Computed values

| Crystal | Symmetry | Theory | Result |
|---|---|---|---|
| CeNiGe | No. 194 | DFT-r2SCAN | number of electrons in occupied 4s states per Ge atom 1.3; barycentre of the filled part of the Ge 4s band referenced to the valence band edge Ev -8.56 eV; number of electrons in occupied 4p states per Ge atom 3.0; barycentre of the filled part of the Ge 4p band referenced to the valence band edge Ev -2.34 eV |
| C4H8N2O3 | No. 4 | r2SCAN+rVV10 | number of electrons in occupied 2p states per N atom 4.1; barycentre of the filled part of the N 2p band referenced to the valence band edge Ev -6.09 eV |
| NaTlCl2 | No. 166 | r2SCAN+rVV10 | number of electrons in occupied 6s states per Tl atom 1.9; barycentre of the filled part of the Tl 6s band referenced to the valence band edge Ev -3.27 eV; number of electrons in occupied 6p states per Tl atom 0.8; number of electrons in occupied 3p states per Cl atom 5.6; barycentre of the filled part of the Cl 3p band referenced to the valence band edge Ev -1.87 eV |
| Ba5Al2As6 | No. 55 | r2SCAN+rVV10 | number of electrons in occupied 5p states per Ba atom 6.0; barycentre of the filled part of the Ba 5p band referenced to the valence band edge Ev -13.37 eV; number of electrons in occupied 3p states per Al atom 1.9; number of electrons in occupied 4s states per As atom 1.7; barycentre of the filled part of the As 4s band referenced to the valence band edge Ev -10.01 eV; number of electrons in occupied 4p states per As atom 4.4 |
| Sc2CuSb4 | P-4m2 | DFT-r2SCAN | number of electrons in occupied 5p states per Sb atom 3.6; occupied Sb 5p band centre relative to EF -3.06 eV |
| Ba4SrAl5Ge | No. 187 | DFT-r2SCAN | number of electrons in occupied 5p states per Ba atom 5.9; occupied Ba 5p band centre relative to EF -14.07 eV; number of electrons in occupied 3p states per Al atom 2.6; occupied Al 3p band centre relative to EF -2.17 eV; number of electrons in occupied 4s states per Ge atom 1.8; occupied Ge 4s band centre relative to EF -7.12 eV |
| Y5As2O10Cl | No. 12 | DFT-r2SCAN | number of electrons in occupied 2p states per O atom 4.9; barycentre of the filled part of the O 2p band referenced to the valence band edge Ev -2.79 eV; number of electrons in occupied 3p states per Cl atom 5.5; barycentre of the filled part of the Cl 3p band referenced to the valence band edge Ev -2.24 eV |
| Hf3ZrZnGa11 | P4mm | DFT-r2SCAN | number of electrons in occupied 5d states per Hf atom 3.4; occupied Hf 5d band centre relative to EF -2.69 eV; number of electrons in occupied 4d states per Zr atom 3.4; occupied Zr 4d band centre relative to EF -2.61 eV; number of electrons in occupied 3d states per Zn atom 9.9; occupied Zn 3d band centre relative to EF -7.65 eV |